DFT results

| formula | symmetry | functional | result |
|---|---|---|---|
| Fr2S2 | No. 71 | r2SCAN+rVV10 | hole mass (along b) 0.89 m_e; hole mass (along c) 1.3 m_e; hole mass (along a) 1.9 m_e |
| ScAuO3 | No. 65 | r2SCAN | hole mass (along a) 1.3 m_e; hole mass (along b) 2.5 m_e; hole mass (along c) 5.3 m_e |
| WCaNa2F8 | No. 47 | r2SCAN+U | hole mass (along a) 3.1 m_e; hole mass (along b) 11 m_e; hole mass (along c) 35 m_e |
| BiMg2ZrO6 | R3 | r2SCAN | hole mass (in the ab plane) 4.7 m_e; hole mass (along c) 6.8 m_e |
| Aurivillius-phase W2Bi2O9 | No. 60 | r2SCAN | hole mass (along a) 2.0 m_e; hole mass (along c) 4.2 m_e; hole mass (along b) 4.3 m_e |
| LaNaK2F6 | No. 14 | r2SCAN | hole mass (along c) 8.2 m_e; hole mass (along b) 20 m_e |
| potassium tellurite (K2TeO3) | No. 147 | r2SCAN | hole mass (in the ab plane) 5.6 m_e; hole mass (along c) 1.8 m_e |
| CuTbSrS3 | No. 63 | r2SCAN | hole mass (along a) 0.66 m_e; hole mass (along c) 1.3 m_e; hole mass (along b) 2.4 m_e |
| 15R-barium manganite | No. 166 | r2SCAN+U | hole mass (in the ab plane) 3.7 m_e; hole mass (along c) 10 m_e |
| AmAl3LaO7 | No. 4 | r2SCAN | hole mass (along b) 16 m_e |
| ZnLuCsS3 | No. 63 | r2SCAN+rVV10 | hole mass (along a) 0.34 m_e; hole mass (along c) 2.0 m_e; hole mass (along b) 7.5 m_e |
| CsCuZnS2 | Cmme | r2SCAN+rVV10 | hole mass (along a) 0.76 m_e; hole mass (along b) 3.2 m_e; hole mass (along c) 6.0 m_e |
| C12H10CuN2O6 | No. 9 | r2SCAN+rVV10 | hole mass (along b) 1.3 m_e; hole mass (along a) 1.8 m_e |
| UAgBa2S5 | No. 36 | r2SCAN+rVV10 | hole mass (along c) 1.3 m_e; hole mass (along a) 1.7 m_e; hole mass (along b) 27 m_e |
| 6H-cadmium iodide | No. 156 | r2SCAN+rVV10 | hole mass (in the ab plane) 1.1 m_e; hole mass (along c) 3.2 m_e |
| Ag2ZrSeS2 | C2/m | r2SCAN | hole mass (at 7° from c) 0.41 m_e; hole mass (along b) 1.1 m_e; hole mass (at 7° from the normal to the bc plane) 3.0 m_e |
| Na3Tl3FeBr8 | C2/m | r2SCAN+U+rVV10 | hole mass (at 10° from the normal to the ab plane) 0.54 m_e; hole mass (along b) 2.3 m_e; hole mass (at 10° from a) 3.6 m_e |
| K2AsBr5 | No. 107 | r2SCAN+rVV10 | hole mass (in the ab plane) 1.5 m_e; hole mass (along c) 47 m_e |
| In3PO4 | No. 173 | r2SCAN | hole mass (in the ab plane) 5.8 m_e; hole mass (along c) 0.20 m_e |
| LuLiK2As2 | No. 72 | r2SCAN+rVV10 | hole mass (along a) 0.56 m_e; hole mass (along c) 0.60 m_e; hole mass (along b) 9.8 m_e |
| Re2O7 | P212121 | r2SCAN+rVV10 | hole mass (along a) 4.1 m_e; hole mass (along b) 22 m_e; hole mass (along c) 22 m_e |
| YbP5O14 | No. 15 | r2SCAN | hole mass (along c) 32 m_e |
| Cu3PSe3S | No. 8 | r2SCAN | hole mass (at 4° from the normal to the bc plane) 0.26 m_e; hole mass (along b) 1.2 m_e; hole mass (at 4° from c) 1.4 m_e |
| HfAg2CsF8 | No. 12 | r2SCAN | hole mass (at 2° from a) 5.6 m_e; hole mass (at 2° from the normal to the ab plane) 18 m_e; hole mass (along b) 18 m_e |
| NH4CdBr3 | No. 62 | r2SCAN+rVV10 | hole mass (along a) 1.3 m_e; hole mass (along b) 1.9 m_e; hole mass (along c) 16 m_e |
| mullite-type Al2Fe2Bi2O9 | - | r2SCAN+U | hole mass (along c) 1.4 m_e; hole mass (along a) 7.0 m_e; hole mass (along b) 24 m_e |
| MgScAlS4 | Imma | r2SCAN | hole mass (along a) 0.76 m_e; hole mass (along c) 1.0 m_e; hole mass (along b) 1.8 m_e |
| Hf3O3N2 | No. 8 | r2SCAN | hole mass (along b) 0.66 m_e; hole mass (at 26° from c) 6.2 m_e; hole mass (at 26° from the normal to the bc plane) 21 m_e |
| BaCu2O3 | Cmmm | r2SCAN | hole mass (along a) 0.64 m_e; hole mass (along b) 1.9 m_e |
| C12H12BN8Tl | P-1 | r2SCAN+rVV10 | hole mass (at 5° from [1−10]) 8.8 m_e; hole mass (at 19° from [11−1]) 26 m_e; hole mass (at 20° from [111]) 32 m_e |
| TlCaLaBr6 | P-31c | r2SCAN+rVV10 | hole mass (in the ab plane) 0.80 m_e; hole mass (along c) 0.84 m_e |
| Mg2ZnMnO4 | I-42m | r2SCAN+U | hole mass (in the ab plane) 2.1 m_e; hole mass (along c) 30 m_e |